Computed values

compound & space group & functional & lowest ω$_{opt}$(Γ) (< 0 if imaginary) [cm⁻¹] & mean high-frequency relative permittivity & directionally averaged long-wavelength refractive index \\
\hline
Sr$_2$ZnCdO$_2$Te$_2$ & Cm, monoclinic & PBEsol & 30.32 & 6.089 & 2.467 \\